Computed values

[DD-PBE0 on HSE06 geometries] alpha-quartz silicon dioxide, sulfur–gallium defect pair (S_O–Ga_Si), charge +2, spin 1/2, about C1 symmetry, nucleus: O with 2 Si at 1.60 to 1.64 Å, 2.99 Å from the atom with the most spin: a_iso(¹⁷O) = -9.85 MHz, anisotropic ¹⁷O hyperfine coupling constant b (A∥ = a + 2b) = -1.86 MHz, ¹⁷O quadrupole coupling constant = -5.83 MHz, ∫(ρ↑ − ρ↓) dV over the atom's Voronoi cell = 0.012 electrons
[DD-PBE0 on HSE06 geometries] tetragonal germanium oxide, germanium-site technetium (Tc_Ge), charge +2, spin 1/2, about D2h symmetry, nucleus: O with 3 Ge at 1.88 to 1.93 Å, 3.33 Å from the atom with the most spin, mean of 4 alike: a_iso(¹⁷O) = -0.47 MHz, anisotropic ¹⁷O hyperfine coupling constant b (A∥ = a + 2b) = -0.27 MHz, ¹⁷O quadrupole coupling constant = 7.84 MHz, ∫(ρ↑ − ρ↓) dV over the atom's Voronoi cell = 0.000 electrons
[DD-PBE0 on HSE06 geometries] alpha-aluminium oxide (R-3c), germanium–chlorine defect pair (Ge_Al–Cl_O), charge +1, spin 1/2, about C1 symmetry, nucleus: O with 3 Al at 1.85 to 2.01 Å and 1 Ge at 2.18 Å, 2.18 Å from the atom with the most spin (remark: this charge is never the stable one): a_iso(¹⁷O) = -54.5 MHz, anisotropic ¹⁷O hyperfine coupling constant b (A∥ = a + 2b) = -12.2 MHz, ∫(ρ↑ − ρ↓) dV over the atom's Voronoi cell = 0.073 electrons
[PBEsol on HSE06 geometries] monoclinic HfO2 (P21/c), Mg on Hf's site next to S on O's site, charge -1, spin 1/2, on the O site with 3 Hf at a mean 2.08 Å, about C1 symmetry, nucleus: O with 3 Hf at 2.08 to 2.14 Å, 3.0 Å from the atom with the most spin (remark: this charge is never the stable one): a_iso(¹⁷O) = -5.83 MHz, anisotropic ¹⁷O hyperfine coupling constant b (A∥ = a + 2b) = -4.54 MHz, ¹⁷O quadrupole coupling constant = 1.45 MHz, ∫(ρ↑ − ρ↓) dV over the atom's Voronoi cell = 0.034 electrons
[r2SCAN on HSE06 geometries] hexagonal La2O3 (P-3m1), Hf on La's site next to interstitial O, charge 0, spin 1/2, about Cs symmetry, nucleus: O with 1 Hf at 2.02 Å, 1 O at 2.13 Å and 2 La at 2.47 Å, part of the defect, 2.13 Å from the atom with the most spin (remark: this charge is never the stable one; in a test radical the isotropic part was over 25% off the all-electron value): a_iso(¹⁷O) = -97.4 MHz, anisotropic ¹⁷O hyperfine coupling constant b (A∥ = a + 2b) = -71.7 MHz
[r2SCAN on HSE06 geometries] β-gallia, vacancy–beryllium defect pair (V_O–Be_Ga), charge 0, spin 1/2, on the Ga site with 4 O at a mean 1.84 Å and the O site with 3 Ga at a mean 1.91 Å, about Cs symmetry, nucleus: O with 4 Ga at 1.87 to 2.11 Å, 2.01 Å from the atom with the most spin, mean of 2 alike (remark: this charge is never the stable one; in a test radical the isotropic part was over 25% off the all-electron value): a_iso(¹⁷O) = -50.4 MHz, anisotropic ¹⁷O hyperfine coupling constant b (A∥ = a + 2b) = -4.71 MHz
[HSE06] magnesia (Fm-3m), titanium–aluminum defect pair (Ti_Mg–Al_Mg), charge +1, spin 1, about C2v symmetry, nucleus: O with 6 Mg at 2.10 Å, 4.71 Å from the atom with the most spin, mean of 2 alike: a_iso(¹⁷O) = -0.43 MHz, anisotropic ¹⁷O hyperfine coupling constant b (A∥ = a + 2b) = -0.13 MHz, ¹⁷O quadrupole coupling constant = 0.14 MHz, ηQ = 0.13, ∫(ρ↑ − ρ↓) dV over the atom's Voronoi cell = 0.001 electrons
[HSE06] baddeleyite (zirconium oxide), zirconium-site ruthenium (Ru_Zr), charge +1, spin 3/2, about C1 symmetry, nucleus: O with 1 Ru at 1.91 Å and 2 Zr at 2.26 to 2.27 Å, 1.91 Å from the atom with the most spin: a_iso(¹⁷O) = -5.69 MHz, anisotropic ¹⁷O hyperfine coupling constant b (A∥ = a + 2b) = 6.93 MHz, ¹⁷O quadrupole coupling constant = -5.20 MHz, ηQ = 0.13, ∫(ρ↑ − ρ↓) dV over the atom's Voronoi cell = 0.218 electrons, atomic s spin population ρs (PAW sphere) = 0.003 electrons
[HSE06] cubic Y2O3 (Ia-3), Al on Y's site next to N on O's site, charge 0, spin 1/2, on the Y site with 6 O at a mean 2.28 Å, about C1 symmetry, nucleus: O with 4 Y at 2.22 to 2.31 Å, 4.69 Å from the atom with the most spin: a_iso(¹⁷O) = -3.77 MHz, anisotropic ¹⁷O hyperfine coupling constant b (A∥ = a + 2b) = -1.30 MHz, ∫(ρ↑ − ρ↓) dV over the atom's Voronoi cell = 0.007 electrons, p-projected spin magnetization within the atom's PAW sphere = 0.006 electrons
[PBEsol on HSE06 geometries] zircon-type hafnium orthosilicate, nitrogen–nitrogen defect pair (N_O–N_O), charge -1, spin 1/2, about C1 symmetry, nucleus: O with 1 Si at 1.63 Å and 2 Hf at 2.12 to 2.25 Å, 2.81 Å from the atom with the most spin (remark: this charge is never the stable one): a_iso(¹⁷O) = -2.77 MHz, anisotropic ¹⁷O hyperfine coupling constant b (A∥ = a + 2b) = -3.11 MHz, ∫(ρ↑ − ρ↓) dV over the atom's Voronoi cell = 0.018 electrons
[DD-PBE0 on HSE06 geometries] HZO (Pc), nitrogen–aluminum defect pair (N_O–Al_Hf), polar orthorhombic phase, Hf and Zr in alternate (001) planes, charge +1, spin 1/2, on the O site with 2 Hf and 1 Zr at a mean 2.11 Å, about C1 symmetry, nucleus: O with 1 Al at 1.92 Å and 2 Zr at 2.05 to 2.14 Å, 2.66 Å from the atom with the most spin: a_iso(¹⁷O) = -5.41 MHz, anisotropic ¹⁷O hyperfine coupling constant b (A∥ = a + 2b) = -3.31 MHz, ¹⁷O quadrupole coupling constant = 1.69 MHz, ∫(ρ↑ − ρ↓) dV over the atom's Voronoi cell = 0.019 electrons
[HSE06] rutile titania (P4_2/mnm), titanium-site osmium (Os_Ti), charge +3, spin 1/2, about D2h symmetry, nucleus: O with 3 Ti at 1.85 to 2.00 Å, 4.61 Å from the atom with the most spin, mean of 4 alike: a_iso(¹⁷O) = -1.04 MHz, anisotropic ¹⁷O hyperfine coupling constant b (A∥ = a + 2b) = -0.55 MHz, ¹⁷O quadrupole coupling constant = 1.70 MHz, ηQ = 0.88, ∫(ρ↑ − ρ↓) dV over the atom's Voronoi cell = 0.002 electrons, p-projected spin magnetization within the atom's PAW sphere = 0.002 electrons
[PBEsol on HSE06 geometries] zircon (ZrSiO4), lanthanum–lanthanum defect pair (La_Zr–La_Zr), charge -1, spin 1/2, about Cs symmetry, nucleus: O with 1 Si at 1.62 Å and 2 La at 2.39 to 2.41 Å, with the most spin: a_iso(¹⁷O) = -10.8 MHz, anisotropic ¹⁷O hyperfine coupling constant b (A∥ = a + 2b) = -39.3 MHz, ¹⁷O quadrupole coupling constant = -3.83 MHz, ∫(ρ↑ − ρ↓) dV over the atom's Voronoi cell = 0.255 electrons